First-principles data

When a surface Ir atom (bonded to 9 Ir, and to Cl of the adsorbate; 1.3 Å below the adsorbate-free surface's top heavy atom; one of 3 alike) beside reacted MoOCl4 (split into Cl3MoO (on Ir and O) and Cl (on Ir)) on p(2×2)-O/Ir(111) (0.25 ML, fcc hollow) (adsorbed at a surface density of 0.98 × 10¹⁴ per cm²) is calculated with PBEsol ΔSCF on r²SCAN+rVV10 geometries (remark: its lab check passed, but had no case like this; other products may be lower), the core-level Ir 4f7/2 binding energy (from the Fermi level, calibrated to one measured line) is 60.56 eV and the core-level Ir 4f7/2 binding-energy shift (relative to the substrate's own line) is -0.25 eV.